{"compound": "orthorhombic Mg2PbP2 (magnesium lead phosphide)", "space_group": "Pnma, no. 62", "method": "r2SCAN meta-GGA", "ρ [g/cm^3]": 4.39, "energy relative to the most stable decomposition products [meV per atom]": 84, "cohesive energy Ec [eV atom⁻¹]": 3.09}
{"compound": "orthorhombic Cs2Sn2O3 (cesium tin oxide)", "space_group": "Pmmn, no. 59", "method": "DFT-LDA", "ρ [g/cm^3]": 5.45, "observed": "Cs2Sn2O3 (orthorhombic, Pnma): density 4.84 g/cm³"}
{"compound": "ZnGa2As3H3Se", "space_group": "Cmc21", "method": "r2SCAN meta-GGA", "ρ [g/cm^3]": 4.41, "energy relative to the most stable decomposition products [meV per atom]": 87, "cohesive energy Ec [eV atom⁻¹]": 2.79}
{"compound": "tetragonal CoCuAl intermetallic", "space_group": "P4mm, no. 99", "method": "r2SCAN meta-GGA", "ρ [g/cm^3]": 7.03, "energy relative to the most stable decomposition products [meV per atom]": 105, "cohesive energy Ec [eV atom⁻¹]": 4.32, "total density of states (TDOS) at EF [per eV per atom]": 0.28}
{"compound": "Li2BaSnSe4", "space_group": "I-42m", "method": "r2SCAN meta-GGA", "ρ [g/cm^3]": 4.45, "energy relative to the most stable decomposition products [meV per atom]": -34, "cohesive energy Ec [eV atom⁻¹]": 3.69}
{"compound": "trigonal Li2CaTiO4 (lithium calcium titanium oxide)", "space_group": "P3121, no. 152", "method": "r2SCAN meta-GGA", "ρ [g/cm^3]": 2.92, "energy relative to the most stable decomposition products [meV per atom]": 46, "cohesive energy Ec [eV atom⁻¹]": 5.57}
{"compound": "TlSb(BO3)2", "space_group": "R-3", "method": "DFT (PBEsol)", "ρ [g/cm^3]": 5.53}
{"compound": "hexagonal ThZnGa intermetallic", "space_group": "P-6m2, no. 187", "method": "r2SCAN meta-GGA", "ρ [g/cm^3]": 9.16, "energy relative to the most stable decomposition products [meV per atom]": 11, "cohesive energy Ec [eV atom⁻¹]": 3.96, "total density of states (TDOS) at EF [per eV per atom]": 0.75}
{"compound": "trigonal SnCSb", "space_group": "P-3m1, no. 164", "method": "r2SCAN+rVV10", "ρ [g/cm^3]": 5.94, "cohesive energy Ec [eV atom⁻¹]": 4.60, "total density of states (TDOS) at EF [per eV per atom]": 0.31}
{"compound": "hexagonal K2AgBi intermetallic", "space_group": "P63/mmc, no. 194", "method": "r2SCAN+rVV10", "ρ [g/cm^3]": 4.90, "energy relative to the most stable decomposition products [meV per atom]": 71, "cohesive energy Ec [eV atom⁻¹]": 2.21, "total density of states (TDOS) at EF [per eV per atom]": 0.02}
{"compound": "rhombohedral BiInS3 (bismuth indium sulfide)", "space_group": "R3m, no. 160", "method": "rev-vdW-DF2", "ρ [g/cm^3]": 5.30}
{"compound": "monoclinic KSb2 (potassium antimonide)", "space_group": "C2/m, no. 12", "method": "r2SCAN+rVV10", "ρ [g/cm^3]": 4.16, "energy relative to the most stable decomposition products [meV per atom]": 11, "cohesive energy Ec [eV atom⁻¹]": 2.55}